DFT results

1. ScSiB [P-6m2, No. 187]: DFT (r2SCAN) density 3.57 g/cm³, energy above competing phases 39 meV/atom, cohesive energy 5.66 eV/atom, states at Fermi level 0.15 per eV per atom
2. Bi2O2Se [I4/mmm, No. 139]: r²SCAN+D4 calculated band gap 0.87 eV
3. RbSb4O6Cl [P6/mmm, No. 191]: DFT (r2SCAN) electronic permittivity 3.56
4. Th2CN4 [P-3m1, No. 164]: hybrid DFT (HSE06) calculated band gap 3.14 eV
5. KAlMo2O8 [R-3]: DFT (r2SCAN) volume 15.1 Å³/atom
6. GaNi3Te2 [P63/mmc, No. 194]: derived from a sum over the Fermi surface (r²SCAN on LDA's structure, without spin-orbit coupling) mean plasma frequency within the layers 4.92 eV
7. LiYZnPo3 [Cmc21]: r²SCAN+rVV10 hole mass in the heaviest direction 1.71 mₑ, holes' distance to the next band at their edge 0.08 eV, electrons' least distance to the next band, among the states near their edge 0.13 eV, holes' least distance to the next band, among the states near their edge 0.04 eV
8. CaSeO4 [I41/a]: HSE06+D3 volume 12.1 Å³/atom